Compound, Case, Functional, Remark, "Lower bound on log10 of the ratio of uptake rates, Ru(0001) to SiOCH, at 150 °C", "Lower bound on log10 of the ratio of uptake rates, Ru(0001) to SiOCH, at 250 °C", "Lower bound on log10 of the ratio of uptake rates, Ru(0001) to SiOCH, at 350 °C", "Orders of magnitude by which uptake on Ru(0001) is faster than on SiOCH at 150 °C, upper limit", "Orders of magnitude by which uptake on Ru(0001) is faster than on SiOCH at 250 °C, upper limit", "Orders of magnitude by which uptake on Ru(0001) is faster than on SiOCH at 350 °C, upper limit"
"uncovered Ru(0001) compared with a SiOCH surrogate, methylated amorphous SiO₂ carrying 2.8 Si-bound CH₃ and 1.4 OH per nm²", "initial uptake of (1,3-cyclohexadiene)(p-cymene)ruthenium with no inhibitor, at 10 Pa precursor", transition-state theory on optB88-vdW//r2SCAN+rVV10 (no better than guessing on published processes), "r2SCAN+rVV10 missed its lab check on sticking probabilities; first steps on ideal surfaces, not a film's selectivity; one patch of a glass that a learned potential made; the limits are for a further step that takes 1 s or no time; the slab may have a lower form; this approach missed its lab check on selectivity; uptake on Ru(0001) may be too high; uptake on SiOCH may be too low", 5.0, 5.4, 5.7, 10.7, 12.5, 13.7